Simulation summary

We ran transition-state theory on optB88-vdW//r²SCAN+rVV10 on the reaction F* + HfCl4 → Cl* + HfFCl3 on F-terminated TiN(111) (a full F monolayer on the sites of the next N layer) (surface cell area 0.93 nm², p = 10 Pa) (remark: r2SCAN+rVV10 missed its lab check on sticking probabilities) and found that its Arrhenius activation energy of the reaction from the adsorbed state (250 °C) is 1.12 eV, its log10 of the rate constant of the reaction from the adsorbed state in s⁻¹ (250 °C) is 1.0, its log10 of the reverse rate constant in s⁻¹ (250 °C) is -0.7 and its log10 of the reaction probability per collision (250 °C) is -11.2. We ran r²SCAN+rVV10 on the reaction Si-Si + H2O → Si-OH + H-Si of one molecule with one Si-Si bond in Si-rich a-SiN:H with 13 at.% H (Si52N56H16 model) (at one 2.26 Å bond picked for a low transition state, with the attacked Si bonded to 3 N and 1 Si, and the leaving Si to 3 N and 1 Si at angles of 96°, 109° and 122° to the bond, with the molecule beside it, before it reacts) (remark: the glass is a bond-switching model) and found that its Bader charge of the attacked Si is 2.76 e, its Bader charge of the leaving Si is 1.92 e, its Bader charge of the molecule's O is -1.29 e and its Bader charge of the transferred H is 0.63 e. We ran rev-vdW-DF2 on an adlayer of hfac on Ir(211) (1.82 nm² cell, hfac: hexafluoroacetylacetonate) (remark: not checked against measurements) and found that its mean formation energy per adsorbate (0.5 per nm², against H2O(g), CH4(g), HF(g) and H2(g)) is 7.69 eV, its mean formation energy per adsorbate (1.1 per nm², against H2O(g), CH4(g), HF(g) and H2(g)) is 7.65 eV, its mean formation energy per adsorbate (1.6 per nm², against H2O(g), CH4(g), HF(g) and H2(g)) is 7.81 eV, its mean formation energy per adsorbate (2.2 per nm², against H2O(g), CH4(g), HF(g) and H2(g)) is 7.97 eV and its mean formation energy per adsorbate (2.7 per nm², against H2O(g), CH4(g), HF(g) and H2(g)) is 8.36 eV. When Be on B's site in h-BN in P63/mmc is calculated with r²SCAN+rVV10, the unpaired electrons (charge 0) is 1 and the unpaired electrons (charge -1) is 0.0. When interstitial vanadium inside the layer in free-standing monolayer 2H-MoSe2 is calculated with hybrid DFT (HSE06) (remark: such sites, shapes and spins missed their lab check), the net spin moment (charge +1) is 0.0 μB, the distance from the V atom to its nearest neighbour, Mo (charge +1) is 2.32 Å, the Bader charge of the V atom (charge +1) is 1.08 e, the net spin moment (charge 0) is 1 μB, the distance from the V atom to its nearest neighbour, Mo (charge 0) is 2.33 Å and the Bader charge of the V atom (charge 0) is 1.07 e. When the gas-phase dissociative ionization e⁻ + CrO2HEt → CrO2Et⁺ + H + 2 e⁻ is calculated with CCSD(T)//ωB97X-D3(BJ) (remark: not checked against measurements; some of this molecule's thresholds have a large triples correction), the thermochemical threshold energy at 0 K is 11.22 eV. We ran ωB97X-D3(BJ) on gaseous GeMe3(NHMe)⁺ (doublet, cation of: trimethyl(methylamino)germane) and found that its Hirshfeld charge on the Ge atom is 0.51 e, its Hirshfeld charge on each methyl ligand is 0.01 e, its Hirshfeld charge on the methylamido ligand is 0.46 e, its Hirshfeld spin population on the Ge atom is 0.03, its Hirshfeld spin population on each methyl ligand is 0.02 and its Hirshfeld spin population on the methylamido ligand is 0.93. When the dissociation of TiCl4(NH3)⁻ into TiCl3(NH3)⁻ and Cl in the gas phase is calculated with ωB97M-V//ωB97X-D3(BJ) (remark: not checked against measurements; far from the other functionals), the dissociation energy at 0 K is 4.31 eV. When a substitutional copper impurity at the silicon site in sinoite (disilicon dinitride oxide) (charge -2, spin 1/2, about C1 symmetry, nucleus: N with 2 Si at 1.65 Å and 1 Cu at 1.96 Å, 1.96 Å from the atom with the most spin) is calculated with PBEsol on HSE06 geometries, the isotropic ¹⁴N hyperfine coupling a is 26.0 MHz, the axial ¹⁴N hyperfine coupling b (A∥ = a + 2b) is 4.77 MHz, the quadrupole coupling eQVzz/h of ¹⁴N is -1.71 MHz and the net spin on the atom (in its Voronoi cell) is 0.097 electrons. We ran PBE0-D3(BJ)//ωB97X-D3(BJ) on the gas-phase reaction Al(CH3)3 + Si(OH)(CH3)(OSiH3)2 → Al(OSi(CH3)(OSiH3)2)(CH3)2 + CH4 (second reactant: a molecular model of a silanol beside a methyl; surface modeled: a low-k organosilicate) (remark: not checked against measurements; the new group bends back onto the metal, which a surface may not allow) and found that its reaction enthalpy at 298 K is -177.9 kJ/mol. We ran ωB97M-V//ωB97X-D3(BJ) on the gas-phase reaction HfI4 + Si(OH)3(Si(OH)3) → Hf(Si(OH)3)I3 + SiI(OH)3 (second reactant: a molecular model of an oxygen vacancy, which is an Si-Si bond; surface modeled: silica) (remark: not checked against measurements; the saddle lies below the separated products; another of the model's groups binds in the highest saddle, which may lie too low) and found that its activation enthalpy at 298 K (from separated reactants, singlet path) is 43.7 kJ/mol. When a substitutional fluorine impurity at the antimony site in gallium(III) antimonide (GaSb) (charge state 0, optimized geometry with off-center F, similar to an interstitial-vacancy complex) is calculated with hybrid DFT (HSE06) (remark: from a small supercell, whose images affect the defect strongly), the distance from F to Ga (the 2 nearest Ga among the neighbors of F and of its starting site) is 2.06 Å, the stretching force constant between F and Ga (the 2 nearest Ga among the neighbors of F and of its starting site) is 1.1 eV/Å², the distance from F to Ga (the 3rd nearest Ga among the neighbors of F and of its starting site) is 3.25 Å, the stretching force constant between F and Ga (the 3rd nearest Ga among the neighbors of F and of its starting site) is -0.1 eV/Å², the distance from F to Ga (the 4th nearest Ga among the neighbors of F and of its starting site) is 3.26 Å and the stretching force constant between F and Ga (the 4th nearest Ga among the neighbors of F and of its starting site) is 0.1 eV/Å². We ran optB88-vdW//rev-vdW-DF2 on the dissociation of adsorbed CH3NCH2CHN(CH3)CH3 into adsorbed CH3NCH2CHN(CH2)CH3 and H on the Ni/Si-terminated NiSi(111) surface (remark: the same calculation in rev-vdW-DF2 missed its lab check) and found that its activation barrier from the adsorbed reactant is 1.14 eV. We ran rev-vdW-DF2 on the adsorbed Ta(NH)Br4 species on the N-terminated (10-11) facet of ε-phase TaN and found that its shortest bond from adsorbate Ta to surface N is 2.01 Å, its shortest bond from adsorbate Ta to surface Ta is 2.85 Å, its shortest bond from adsorbate Br to surface Ta is 2.60 Å, its shortest bond from adsorbate N to surface Ta is 2.19 Å, its longest Ta-Br bond length within the adsorbate is 2.98 Å and its Ta-N bond length within the adsorbate is 2.00 Å. We ran transition-state theory on ωB97M-V//PBE0-D3(BJ) with Lindemann falloff on the gas-phase reaction Al(CH3)Br2 → AlBr + CH3Br (remark: this method missed its lab check on main-group rates; the program warned about an electronic state) and found that its log10 of the rate constant in s⁻¹ (300 °C, in 100 Pa of N2) is -24.0. We ran PBEsol on r²SCAN+rVV10 geometries on an oxygen vacancy located in the (100) 180° domain wall of tetragonal BaTiO3 (coherently strained on SrTiO3, defect in the +2 charge state at (0.5, 0.5, 0) of the non-polar reference cell, areal defect density on the wall 1/65 Å⁻², flat-wall migration) (remark: not checked against measurements; the defect partly reverses its neighbours; uncorrected for its images' field, which can attract the wall) and found that its barrier for the wall to step through the defect (easier direction) is 0.167 eV, its barrier for the wall to step through the defect (harder direction) is 0.167 eV, its highest overall climb for the wall to pass the defect (easier direction) is 0.343 eV and its highest overall climb for the wall to pass the defect (harder direction) is 0.344 eV.